Computed values

Ba2AgO2I (R-3m)
functional: mBJ
theoretical E_gap: 3.66 eV

ordered Ba₀.₅Sr₀.₅In₀.₂₅Ga₀.₇₅Al (I4mm), +1.5% shear, axes [110] and [001]
functional: HSE06 hybrid DFT
theoretical E_gap: 0.00 eV

HfPtNiCu (Pmmm)
functional: HSE06 hybrid DFT
theoretical E_gap: 0.00 eV

K₂BaW₂O₈ (R3̄m)
functional: HISS
theoretical E_gap: 7.32 eV

wurtzite AlN
functional: HSE06 hybrid DFT
theoretical E_gap: 5.62 eV
lab value: band gap = 6.2 eV (2H, direct)

Fe₂BC (Amm2)
functional: r2SCAN+rVV10
theoretical E_gap: 0.00 eV

ordered K₀.₅Li₀.₅CuBr₂ (I222)
functional: HSEsol
theoretical E_gap: 3.28 eV

AlBAs₂ (P4̄m2), -0.8% strain applied along the [001] axis
functional: HSE06 hybrid DFT
theoretical E_gap: 1.39 eV